Calculated properties

We ran PET-OMAD-S (machine-learned potential) on SnLu4C2Sb (space group No. 187) and found that its elastic constant C44 is 51.71 GPa, its Poisson's ratio (Hill average) is 0.243, its longitudinal speed of sound in a polycrystal is 3.884 km/s, its transverse speed of sound in a polycrystal is 2.263 km/s and its elastic Debye temperature is 277.1 K. When Zn2Ru (space group No. 123) is calculated with DFT-PBEsol, the elastic constant C44 is 70.21 GPa, the Drude plasma energy (mean over directions) is 5.367 eV, the Drude plasma energy (in the basal plane) is 5.541 eV, the Drude plasma energy (along c) is 5.002 eV, the resistivity times mean free path, ρλ (mean over directions) is 10.66 10⁻¹⁶ Ω m² and the resistivity times mean free path, ρλ (in the basal plane) is 10.10 10⁻¹⁶ Ω m². When Ga4ZnP4S (space group No. 160) is calculated with PET-OMAD-S (machine-learned potential), the elastic constant C44 is 38.13 GPa, the Poisson's ratio (Hill average) is 0.264, the longitudinal speed of sound in a polycrystal is 5.692 km/s, the transverse speed of sound in a polycrystal is 3.223 km/s and the elastic Debye temperature is 393.3 K. When Ti3YB8 (space group No. 191) is calculated with PET-OMAD-S (machine-learned potential), the elastic constant C44 is 210.8 GPa, the highest zone-centre vibration of the computed cell is 905.5 cm⁻¹, the energy of mixing from YB2 and TiB2 in the P6/mmm structure is 71.09 meV/atom, the Poisson's ratio (Hill average) is 0.152, the longitudinal speed of sound in a polycrystal is 10.33 km/s and the transverse speed of sound in a polycrystal is 6.619 km/s. We ran PET-MAD-S 1.6+D3(BJ) (machine-learned potential) on ordered Hf0.5Ti1.5GeC3 (space group No. 156) and found that its elastic constant C44 is 49.08 GPa, its Poisson's ratio (Hill average) is 0.303, its longitudinal speed of sound in a polycrystal is 6.607 km/s, its transverse speed of sound in a polycrystal is 3.511 km/s and its elastic Debye temperature is 496.0 K. When CdB2SiO6 (space group R-3) is calculated with MACE-MPA-0 (machine-learned potential), the elastic constant C44 is 46.08 GPa, the Poisson's ratio (Hill average) is 0.288, the longitudinal speed of sound in a polycrystal is 7.659 km/s, the transverse speed of sound in a polycrystal is 4.178 km/s and the elastic Debye temperature is 656.3 K. When ZnCuPdLa (space group No. 160) is calculated with PET-OMat-S (machine-learned potential), the elastic constant C44 is 20.83 GPa, the Poisson's ratio (Hill average) is 0.331, the longitudinal speed of sound in a polycrystal is 3.737 km/s, the transverse speed of sound in a polycrystal is 1.877 km/s and the elastic Debye temperature is 229.5 K. We ran SevenNet-l3i5 (machine-learned potential) on Cd4S2SeTe (space group I-42m) and found that its elastic constant C44 is 19.80 GPa, its Poisson's ratio (Hill average) is 0.363, its longitudinal speed of sound in a polycrystal is 3.606 km/s, its transverse speed of sound in a polycrystal is 1.673 km/s and its elastic Debye temperature is 181.7 K.